Within r²SCAN+rVV10, the (0001) facet of rhombohedral Y3ZrO6 [R-3] (remark: may be polar) is found to have a specific surface energy of 1.27 J/m^2.
Within r2SCAN, the (213) facet of tetragonal ZrCr2 [I4_1/amd] is found to have a specific surface energy of 2.04 J/m^2.